First-principles data

According to r2SCAN+rVV10 with independent particles and G0W0's gap, where absorption reaches 1 per μm, InGeTe3 [P-31m, No. 162] (remark: by direct transitions alone, 0.49 eV above the indirect gap) has a photon energy at which absorption reaches 1 per μm of 1.64 eV.
According to isotropic Eliashberg theory in PBEsol, LiSn2P2 [R-3m] has a superconducting temperature by isotropic Eliashberg theory of 1.5 K.
At the r2SCAN+rVV10 level, Ra2YSbO6 [Fm-3m, No. 225] shows a density of 8.23 g/cm³, an energy above competing phases of -142 meV/atom and a cohesive energy of 5.73 eV/atom.
According to r2SCAN+D4, CuCdSeI [P-3m1, No. 164] has a calculated band gap of 1.10 eV.
According to DFT (r2SCAN), OsHg3 [Pm-3m, No. 221] has a magnetic moment of 0.00 μB per atom.
At the DFT (r2SCAN) level, NaZn4AsTe3 [P63mc, No. 186] shows a formation energy of -0.54 eV per atom.
According to DFT (r2SCAN), ThPt2Si2 [I4/mmm] has a density of 12.53 g/cm³, an energy above competing phases of 112 meV/atom, a cohesive energy of 6.41 eV/atom and a states at Fermi level of 0.44 per eV per atom.
According to r2SCAN+rVV10, KGe2SbTe4 [C2/m, No. 12] has a density of 5.33 g/cm³, an energy above competing phases of 44 meV/atom and a cohesive energy of 3.03 eV/atom.
According to DFT (r2SCAN), NiGeS [P213] has a magnetic moment of 0.00 μB per atom.
According to DFT (r2SCAN), defect pyrochlore CsW2O6 has a width of the hyperbolic range of photon energy of 0.00 eV, a chroma C* of 13, a lightness L* of 40, a redness a* of -2, a yellowness b* of -13 and a least plasma energy over polarisations of 1.02 eV.
At the r2SCAN+rVV10, from the optical spectrum level, KCu2Hg4 [P4/mmm, No. 123] shows a plasma energy of the free electrons of 6.76 eV.
According to r2SCAN+rVV10, La2Ru2I [P63/mmc] (remark: the magnetic order is undecided) has a magnetic moment of 0.25 μB per atom.